At the r2SCAN meta-GGA level, an O atom (bonded to 2 Ga and 1 Zn; 3.88 Å from the defect) at an O vacancy holding one H (charge -1; as H on metal; the missing O was bonded to 2 In and 2 Ga; nearest metals In at 2.0 Å, In at 2.3 Å, Ga at 2.3 Å, Ga at 2.3 Å and In at 2.9 Å) in a-InGaZnO (In:Ga:Zn = 3:2:1) (remark: not checked against measurements; a learned potential made the glass; it may ionize in a larger cell; metals trap two of the electrons, and in HSE06 such forms are almost never as stable as charge +1; without the cell's charged background, about 0.2 eV higher per unit of positive charge; with the core hole its sign may differ) shows an O 1s binding energy shift in the initial-state approximation, relative to the O mean in the pristine film of 0.42 eV and an initial-state oxygen 1s core-electron binding energy minus that of the same atom without the defect of 0.10 eV.
At the r2SCAN meta-GGA level, an O atom (bonded to 1 In and 2 Ga; 3.39 Å from the defect) at an O vacancy (charge +2; the missing O was bonded to 2 Ga and 1 Zn; nearest metals Zn at 2.3 Å, Ga at 2.5 Å, Ga at 2.7 Å, In at 3.3 Å and Ga at 3.8 Å) in InGaZnO4 in a low-density amorphous state at 5.24 g/cm³ (remark: not checked against measurements; a learned potential made the glass; includes a lasting rearrangement of the glass; without the cell's charged background, about 0.2 eV higher per unit of positive charge; with the core hole its sign may differ) shows an O 1s binding energy shift in the initial-state approximation, relative to the O mean in the pristine film of -0.32 eV and an initial-state oxygen 1s core-electron binding energy minus that of the same atom without the defect of -0.52 eV.
At the r2SCAN meta-GGA level, an O atom (bonded to 4 In; 2.54 Å from the defect) at an O vacancy (charge +2; the missing O was bonded to 3 In and 1 Zn; nearest metals In at 2.1 Å, In at 2.2 Å, Zn at 2.3 Å, In at 2.7 Å and Zn at 3.2 Å) in a-In-Zn-O (cation ratio In:Zn = 2:1) (remark: not checked against measurements; a learned potential made the glass; includes a lasting rearrangement of the glass; without the cell's charged background, about 0.2 eV higher per unit of positive charge; with the core hole its sign may differ) shows an O 1s binding energy shift in the initial-state approximation, relative to the O mean in the pristine film of 0.30 eV and an initial-state oxygen 1s core-electron binding energy minus that of the same atom without the defect of 0.32 eV.
According to r2SCAN meta-GGA, an O atom (bonded to 3 In and 1 Ga; 3.85 Å from the defect) at interstitial H (charge -1; as H on metal; nearest metals Ga at 1.5 Å, Ga at 3.0 Å, In at 3.0 Å, Ga at 3.1 Å and Ga at 3.2 Å) in amorphous In-Ga oxide (In:Ga = 3:1) (remark: not checked against measurements; a learned potential made the glass; usually not the lowest form at this charge; without the cell's charged background, about 0.2 eV higher per unit of positive charge; with the core hole its sign may differ) has an O 1s binding energy shift in the initial-state approximation, relative to the O mean in the pristine film of 0.43 eV and an initial-state oxygen 1s core-electron binding energy minus that of the same atom without the defect of -0.03 eV.